Calculated properties

We ran PBEsol+DMFT on Mo₂CrPtN (P4/mmm, #123) and found that its largest local d moment surviving at long times in the paramagnet is 0.732 μ_B, its max. d-shell μ_inst is 2.148 μ_B and its quasiparticle mass enhancement is 1.419.
We ran PBEsol+DMFT on Li₂CrBr₅ (Cm, #8) and found that its largest local d moment surviving at long times in the paramagnet is 3.138 μ_B and its max. d-shell μ_inst is 3.313 μ_B.
We ran PBEsol+DMFT on cubic Ag₂MoO₄ and found that its largest local d moment surviving at long times in the paramagnet is 0.045 μ_B and its max. d-shell μ_inst is 1.567 μ_B.
We ran PBEsol+DMFT on Zr₃NbAl₂C₂ (P3m1, #156) and found that its largest local d moment surviving at long times in the paramagnet is 0.093 μ_B, its max. d-shell μ_inst is 1.696 μ_B and its quasiparticle mass enhancement is 1.027.
When Ti3AlN (Pm-3m) (+1.2% uniaxial strain along [001]) is calculated with PBEsol+DMFT, the largest local d moment surviving at long times in the paramagnet is 0.220 μ_B, the max. d-shell μ_inst is 1.613 μ_B and the quasiparticle mass enhancement is 1.259.
When WV2O6 (P42/mnm) (+1.5% uniaxial strain along [100], other dimensions held) is calculated with PBEsol+DMFT, the largest local d moment surviving at long times in the paramagnet is 1.910 μ_B and the max. d-shell μ_inst is 2.151 μ_B.
We ran PBEsol+DMFT on MnFeSi (Cm) and found that its largest local d moment surviving at long times in the paramagnet is 2.314 μ_B and its max. d-shell μ_inst is 2.747 μ_B.
We ran PBEsol+DMFT on FeMnNi₃ (Imm2, #44) and found that its largest local d moment surviving at long times in the paramagnet is 3.006 μ_B and its max. d-shell μ_inst is 3.305 μ_B.
We ran PBEsol+DMFT on Ta4Ni (Fmmm) and found that its largest local d moment surviving at long times in the paramagnet is 0.068 μ_B, its max. d-shell μ_inst is 1.055 μ_B and its quasiparticle mass enhancement is 1.046.
When MnTe₂ (Cmce, #64) is calculated with PBEsol+DMFT, the largest local d moment surviving at long times in the paramagnet is 3.297 μ_B and the max. d-shell μ_inst is 3.496 μ_B.
We ran PBEsol+DMFT on NbZn₂Al (P4/mmm, #123) and found that its largest local d moment surviving at long times in the paramagnet is 0.072 μ_B, its max. d-shell μ_inst is 1.716 μ_B and its quasiparticle mass enhancement is 1.080.
We ran PBEsol+DMFT on YNiIn₅ (P4/mmm, #123) and found that its largest local d moment surviving at long times in the paramagnet is 0.046 μ_B, its max. d-shell μ_inst is 0.965 μ_B and its quasiparticle mass enhancement is 1.069.